DFT results

Compound & Symmetry & Method & Remark & Result & expt. \\
\hline
hexagonal BaCoN & P6$_{3}$/mmc, #194 & r2SCAN & - & max. atomic moment 1.35 μB; magnetisation μ$_{0M}$ 0.00 T; energetic preference for ferromagnetism over the lowest-lying alternative ordering -336.3 meV per magnetic atom & - \\
orthorhombic Rb$_{2}$O$_{3}$(ClO$_{4}$) & Amm2, #38 & r2SCAN & the magnetic order is undecided & max. atomic moment 0.31 μB; magnetisation μ$_{0M}$ 0.07 T; energetic preference for ferromagnetism over the lowest-lying alternative ordering 0.0 meV per magnetic atom & - \\
triclinic K$_{3}$NpMo$_{2}$O$_{10}$ & P$\bar{1}$, #2 & r2SCAN & the magnetic order is undecided & max. atomic moment 1.56 μB; magnetisation μ$_{0M}$ 0.00 T; energetic preference for ferromagnetism over the lowest-lying alternative ordering 0.0 meV per magnetic atom & - \\
infinite-layer CaCuO$_{2}$ & - & r2SCAN+rVV10 & - & max. atomic moment 0.47 μB; magnetisation μ$_{0M}$ 0.00 T; energetic preference for ferromagnetism over the lowest-lying alternative ordering -39.1 meV per magnetic atom & ordered moment = 0.51 μB (for Cu) \\
monoclinic Mn$_{2}$(SO$_{4}$)$_{3}$ & C2, #5 & r2SCAN+U & the magnetic order is undecided & max. atomic moment 3.34 μB; magnetisation μ$_{0M}$ 0.45 T; energetic preference for ferromagnetism over the lowest-lying alternative ordering 0.0 meV per magnetic atom & - \\
tetragonal VMnNi$_{6}$ & P4/mmm, #123 & r2SCAN+rVV10 & - & max. atomic moment 3.47 μB; magnetisation μ$_{0M}$ 0.66 T; Fermi-level spin polarization magnitude 61 %; energetic preference for ferromagnetism over the lowest-lying alternative ordering 10 meV per magnetic atom & - \\
orthorhombic Rb$_{2}$VCl$_{4}$ & Cmcm, #63 & r2SCAN+rVV10 & - & max. atomic moment 2.31 μB; magnetisation μ$_{0M}$ 0.00 T; energetic preference for ferromagnetism over the lowest-lying alternative ordering -243 meV per magnetic atom & - \\
orthorhombic Eu$_{2}$Ge & Pnma, #62 & PBE & - & max. atomic moment 6.84 μB; magnetisation μ$_{0M}$ 1.82 T; Fermi-level spin polarization magnitude 99 %; energetic preference for ferromagnetism over the lowest-lying alternative ordering 23 meV per magnetic atom & - \\
monoclinic KLiOs$_{2}$O$_{6}$ & C2/m, #12 & r2SCAN & - & max. atomic moment 0.80 μB; magnetisation μ$_{0M}$ 0.00 T; energetic preference for ferromagnetism over the lowest-lying alternative ordering -128 meV per magnetic atom & - \\
CoIBr & I4122 & r2SCAN+U+rVV10 & - & max. atomic moment 2.56 μB; magnetisation μ$_{0M}$ 0.00 T; energetic preference for ferromagnetism over the lowest-lying alternative ordering -33.4 meV per magnetic atom & - \\
tetragonal KCuAlF$_{6}$ & P$\bar{4}$2$_{1}$m, #113 & r2SCAN+rVV10 & - & max. atomic moment 0.71 μB; magnetisation μ$_{0M}$ 0.00 T; energetic preference for ferromagnetism over the lowest-lying alternative ordering -110 meV per magnetic atom & - \\
orthorhombic Fe$_{2}$Se$_{3}$ & Imm2, #44 & r2SCAN & - & max. atomic moment 3.39 μB; magnetisation μ$_{0M}$ 0.00 T; energetic preference for ferromagnetism over the lowest-lying alternative ordering -502.7 meV per magnetic atom & - \\
monoclinic CsCrBr$_{3}$ & C2/c, #15 & PBE & - & max. atomic moment 3.44 μB; magnetisation μ$_{0M}$ 0.00 T; energetic preference for ferromagnetism over the lowest-lying alternative ordering -38.9 meV per magnetic atom & - \\
tetragonal K$_{2}$NpO$_{4}$ & I4/mmm, #139 & PBE & - & max. atomic moment 0.91 μB; magnetisation μ$_{0M}$ 0.00 T; energetic preference for ferromagnetism over the lowest-lying alternative ordering -6 meV per magnetic atom & - \\
tetragonal Cs$_{2}$AgZnF$_{6}$ & P4$_{2}$/mnm, #136 & r2SCAN & the magnetic order is undecided & max. atomic moment 0.53 μB; magnetisation μ$_{0M}$ 0.00 T; energetic preference for ferromagnetism over the lowest-lying alternative ordering -0.9 meV per magnetic atom & - \\
La₂CrRuO₆ & P2₁/c & r2SCAN & - & max. atomic moment 2.36 μB; magnetisation μ$_{0M}$ 0.00 T; energetic preference for ferromagnetism over the lowest-lying alternative ordering -2 meV per magnetic atom & - \\
cubic NbRhSb & F$\bar{4}$3m, #216 & r2SCAN & - & max. atomic moment 0.69 μB; magnetisation μ$_{0M}$ 0.19 T; Fermi-level spin polarization magnitude 85 %; energetic preference for ferromagnetism over the lowest-lying alternative ordering 49 meV per magnetic atom & - \\
hexagonal LiMnBO$_{3}$ & - & r2SCAN+U & - & max. atomic moment 4.14 μB; magnetisation μ$_{0M}$ 0.00 T; energetic preference for ferromagnetism over the lowest-lying alternative ordering -13 meV per magnetic atom & - \\
KMnO₂ & Pmn2₁ & PBE0 & - & max. atomic moment 3.28 μB; magnetisation μ$_{0M}$ 0.00 T; energetic preference for ferromagnetism over the lowest-lying alternative ordering -53 meV per magnetic atom & - \\
cubic YCu$_{3}$Ni$_{4}$O$_{12}$ & Im$\bar{3}$, #204 & r2SCAN & - & max. atomic moment 0.90 μB; magnetisation μ$_{0M}$ 0.25 T; Fermi-level spin polarization magnitude 100 %; energetic preference for ferromagnetism over the lowest-lying alternative ordering 62 meV per magnetic atom & - \\
FeThI4Cl2 & C2/c & r2SCAN+U & the magnetic order is undecided & max. atomic moment 3.61 μB; magnetisation μ$_{0M}$ 0.00 T; energetic preference for ferromagnetism over the lowest-lying alternative ordering 0.0 meV per magnetic atom & - \\
FePd & Pmmm & r2SCAN & - & max. atomic moment 3.54 μB; magnetisation μ$_{0M}$ 1.45 T; Fermi-level spin polarization magnitude 69 %; energetic preference for ferromagnetism over the lowest-lying alternative ordering 30 meV per magnetic atom & FePd (CuAuI type, P4/mmm): ordered moment = 2.85 μB (for Fe); FePd (L1_0, P4/mmm): saturation magnetisation = 1.382 T (298 K) \\
cubic LiEuCdGe & F$\bar{4}$3m, #216 & r2SCAN & - & max. atomic moment 6.90 μB; magnetisation μ$_{0M}$ 0.00 T; Fermi-level spin polarization magnitude 0.0 %; energetic preference for ferromagnetism over the lowest-lying alternative ordering -44 meV per magnetic atom & - \\
tetragonal Cu$_{2}$FeNbS$_{4}$ & P$\bar{4}$2m, #111 & PBE & - & max. atomic moment 2.65 μB; magnetisation μ$_{0M}$ 0.00 T; energetic preference for ferromagnetism over the lowest-lying alternative ordering -25 meV per magnetic atom & - \\